formula	space group	functional	remark	result	measured
monoclinic Li2Sr2MnN4	C2/c	r²SCAN	-	energy of formation -0.77 eV/atom	-
monoclinic Na7Bi3O10	C2	r²SCAN	-	volume 13.4 Å³/atom	-
ScUF8	P-4	r2SCAN+U	the magnetic order is undecided	net moment 0.10 μB/atom	-
FeTaO4	I41md	r2SCAN+U	-	volume 11.1 Å³/atom	-
rhombohedral AgSbTeSe	R3m	HSE06+D3	-	volume 24.4 Å³/atom	-
cubic ytterbium(II) fluoride	Fm-3m	r2SCAN+rVV10	-	energy of formation -4.07 eV/atom	formation enthalpy = -4.09 eV/atom (298 K)
U4As3N4	Amm2	r²SCAN	-	density 10.61 g/cm³; energy above competing phases -22 meV/atom; cohesive energy 5.96 eV/atom; states at Fermi level 0.51 per eV per atom	-
ZrTc2Si	Cmcm	r²SCAN	-	volume 15.6 Å³/atom	-